Computed values

With HSE06-D3(BJ)//r²SCAN+rVV10, we obtain for the etch step (*O)3Si(OH) + HF(g) + NH3(g) → (*O)3SiF + H2O(g) + NH3(g) (HF replacing OH, with NH3 as the proton's relay) on α-quartz SiO$_2$(10$\bar{1}$0) with 7.6 vicinal silanols per nm² (1.31 nm² slab model) (remark: the saddle covers only a later part of the step) a calculated gap of the thin slab with its surface states (at the transition state) of 7.19 eV.
With r²SCAN+rVV10, we obtain for the etch step *GaBr + HBr(g) → *GaBr-Br + H (on 1 N), where Br is shared with Ga (HBr splitting its H-Br bond; once the site has reacted with 1 HBr) on bare GaN(10-10) (0.99 nm² cell) a calculated gap of the thin slab with its surface states (before the step) of 1.99 eV.
Calculations on the etch step (*Ge)SiBr3 + HF(g) + H2O(g) → *GeH + H2O(g) + SiBr3F(g) (HF breaking the last Si-Ge back bond, with H2O as the proton's relay) on Ge(111), with one H on each top Ge atom (1.25 nm² cell) with HSE06-D3(BJ)//r²SCAN+rVV10 (remark: its k-points omit Γ, so the gap may be too wide; the saddle covers only a later part of the step) yield a calculated gap of the thin slab with its surface states (at the transition state) of 1.54 eV.
With HSE06-D3(BJ)//r²SCAN+rVV10, we obtain for the etch step (*N)2SiF2 + HCl(g) + NH3(g) → (*N)SiClF2 + *NH + NH3(g) (HCl breaking the Si-N back bond, with NH3 as the proton's relay; once the site has reacted with 1 HF; the site also has a dative bond to *NH2) on NH$_2$/NH-terminated β-Si$_3$N$_4$(0001) (6.0 NH$_2$/nm², 6.0 NH/nm²) (1.50 nm² slab model) (remark: other bonds change too) a calculated gap of the thin slab with its surface states (after the step, with any gaseous product gone) of 4.44 eV, a highest occupied level of the slab (after the step, with any gaseous product gone, relative to vacuum) of -5.36 eV and a lowest unoccupied level of the slab (after the step, with any gaseous product gone, relative to vacuum) of -0.93 eV.